Simulation summary

Cu2WTi (space group P4/mmm, no. 123) | PET-OMat-S (machine-learned potential) | shear modulus (Hill average) 58.60 GPa | Young's modulus (Hill average) 157.4 GPa | elastic constant C11 227.9 GPa | elastic constant C12 147.1 GPa | elastic constant C13 134.0 GPa | elastic constant C33 223.9 GPa